Calculated properties

At the rev-vdW-DF2//r²SCAN+rVV10 level, the reaction MoCl5 → MoCl4* + Cl* at a full inhibitor layer of (dimethylamino)dimethyl(3,3,3-trifluoropropyl)silane (bound by SiMe2(C2H4CF3)(NMe2) → SiC7H15NF3* + ½ H2; 2.0 per nm²) on clean Mo(110) surface (lateral cell area: 1.54 nm²) (remark: not checked against measurements; other bonds change too) shows a ΔE_rxn (separated reactants → adsorbed products) of -5.14 eV.

At the r²SCAN+rVV10 level, the reaction C2H3O2* + H2 → AcOH + H* at a full inhibitor layer of acetic acid (bound by AcOH → C2H3O2* + ½ H2; 6.8 per nm²) on clean Co(0001) surface (lateral cell area: 1.47 nm²) (remark: this method missed its lab check on layers' densities and losses; other bonds change too) shows an energy of the separated products relative to the separated reactants of 0.56 eV and an E_des of the gaseous product of 0.77 eV.

At the ωB97M-V//r²SCAN+rVV10 level, the reaction O-H* + Co(iPr-amd)2 → O-Co(iPr-amd)* + HiPr-amd (Co(iPr-amd)2 = bis(N,N'-diisopropylacetamidinato)cobalt) on non-crystalline SiO2 with 4.1 surface OH groups per square nanometer (lateral cell area: 1.45 nm²) (remark: not checked against measurements; its electronic state is in doubt; one patch of a glass that a learned potential made; the slab has a lower form) shows an energy of the separated products relative to the separated reactants of 0.03 eV.

At the r²SCAN+rVV10 level, the reaction Ru(tmm)(CO)3 → C7H5O3Ru* + H* (by C-H scission; Ru(tmm)(CO)3 = tricarbonyl(trimethylenemethane)ruthenium) on bare Cu(110) (1.08 nm² cell) (remark: not checked against measurements) shows a ΔE_rxn (separated reactants → adsorbed products) of -2.16 eV.